Formula, Case, Method, Result
neutral C atom interacting with a neutral Pd atom in vacuum, most stable electronic state found within the spin-unrestricted approach, scalar-relativistic r2SCAN, expectation value of S² (0.45 Å apart) 2.05; expectation value of S² (0.5 Å apart) 2.05; expectation value of S² (0.6 Å apart) 2.00; expectation value of S² (0.7 Å apart) 0.00; expectation value of S² (0.8 Å apart) 0.00; expectation value of S² (0.9 Å apart) 0.00
neutral B atom interacting with a neutral Ne atom in vacuum, most stable electronic state found within the spin-unrestricted approach, scalar-relativistic r2SCAN, expectation value of S² (2 Å apart) 0.76; expectation value of S² (2.2 Å apart) 0.76; expectation value of S² (2.4 Å apart) 0.76; expectation value of S² (2.6 Å apart) 0.76